DFT results

r²SCAN predicts that Ru substituting for Rh at the coincidence interface of RhAl(110) with O-terminated α-quartz SiO2(0001) (substituting on the most compressed Rh site, one solute atom per 1.25 nm², matched at 10:6 surface cells, rotated by 0°, SiO2 strained by 0.9% and -1.1%) (remark: not checked against measurements; an idealized interface, with no sites tried inside the SiO2; the partner has distorted) has a segregation energy from a substitutional site in bulk RhAl (negative if bound) of 0.51 eV.